Computed values

Within r2SCAN+rVV10, a surface Ru atom (bonded to H and 9 Ru; level with the adsorbate-free surface's top heavy atom; one of 2 alike) beside intact adsorbed Mo(NMe2)4 on bare Ru(0001) (coverage 0.99 per nm²) is found to have a bond length d(Ru-H) of 2.05 Å, a min. Ru-Ru bond distance of 2.55 Å and a longest Ru-Ru bond distance of 2.73 Å.